{"compound": "Mo5Ta2", "space_group": "C2/m", "method": "HSE06 hybrid DFT", "formation enthalpy [eV per atom]": -0.16}
{"compound": "PbCs2Te2", "space_group": "Ibam", "method": "GGA-PBEsol", "formation enthalpy [eV per atom]": -0.77}
{"compound": "Ti4C2SnPb", "space_group": "P2/m", "method": "MACE-MPA-0 (machine-learned potential)", "formation enthalpy [eV per atom]": -0.66}
{"compound": "Al5ZrC4", "space_group": "P3m1", "method": "r2SCAN meta-GGA", "formation enthalpy [eV per atom]": 0.00}
{"compound": "PtSnTiS6", "space_group": "P-31c", "method": "MS-PBEl", "remark": "doubtful: it includes the strain energy of another functional's geometry", "formation enthalpy [eV per atom]": -0.59}
{"compound": "Al4CuPt3", "space_group": "Pmmm", "method": "GGA-PBEsol", "formation enthalpy [eV per atom]": -0.79}
{"compound": "NiNbSi3", "space_group": "Cmmm", "method": "DFT-LDA", "formation enthalpy [eV per atom]": -0.36}
{"compound": "AgBaPTe4", "space_group": "I-4", "method": "BLYP", "remark": "doubtful: it includes the strain energy of another functional's geometry", "formation enthalpy [eV per atom]": -0.43}
{"compound": "NbTi2AlN4", "space_group": "R3m", "method": "GGA-PBEsol", "formation enthalpy [eV per atom]": -1.60}
{"compound": "Al3Ni4Ti", "space_group": "I4/mmm", "method": "MACE-MPA-0 (machine-learned potential)", "formation enthalpy [eV per atom]": -0.61}
{"compound": "FeCd3Ge2O8", "space_group": "Pmc21", "method": "PBE+U", "formation enthalpy [eV per atom]": -1.77}
{"compound": "MoTi3", "space_group": "Immm", "method": "r2SCAN meta-GGA", "formation enthalpy [eV per atom]": -0.06}
{"compound": "GaZn2AgS4", "space_group": "Aem2", "method": "PBEsol+D3(BJ)", "remark": "doubtful: it includes the strain energy of another functional's geometry", "formation enthalpy [eV per atom]": -0.67}
{"compound": "Pt6MnCd5", "space_group": "Immm", "method": "SevenNet-0 (machine-learned potential)", "formation enthalpy [eV per atom]": -0.32}
{"compound": "InAgAuCu", "space_group": "Pmm2", "method": "SOGGA11", "formation enthalpy [eV per atom]": -0.07}
{"compound": "Ti4RuCo4Ni", "space_group": "P4/mmm", "method": "GGA-PBEsol", "formation enthalpy [eV per atom]": -0.39}
{"compound": "RhIrCr6", "space_group": "Pm-3", "method": "SCAN", "remark": "doubtful: it includes the strain energy of another functional's geometry", "formation enthalpy [eV per atom]": -0.04}
{"compound": "Ag4Mg5Tl", "space_group": "P4/mmm", "method": "SCAN+rVV10", "formation enthalpy [eV per atom]": -0.25}
{"compound": "AlGaO3", "space_group": "Cmc21", "method": "r²SCAN+D3(BJ)", "formation enthalpy [eV per atom]": -2.65}
{"compound": "6H-barium ruthenate", "method": "SevenNet-l3i5 (machine-learned potential)", "formation enthalpy [eV per atom]": -1.76}
{"compound": "P2-sodium cobalt oxide", "space_group": "P63/mmc", "method": "HSE06 hybrid DFT", "remark": "doubtful: it includes the strain energy of another functional's geometry", "formation enthalpy [eV per atom]": -1.56}
{"compound": "Co3MnHf2", "space_group": "P63/mmc", "method": "HSE06 hybrid DFT", "remark": "not the ground state; doubtful: it includes the strain energy of another functional's geometry", "formation enthalpy [eV per atom]": -0.14}
{"compound": "As3SeS2Cl3", "space_group": "P1", "system": "ordering with P1 symmetry, 33% of pairs unlike", "method": "r²SCAN+D3(BJ)", "formation enthalpy [eV per atom]": -0.38}
{"compound": "C16H48Ge4Ga2P2", "space_group": "P-1", "method": "SOGGA", "remark": "doubtful: it includes the strain energy of another functional's geometry", "formation enthalpy [eV per atom]": -0.15}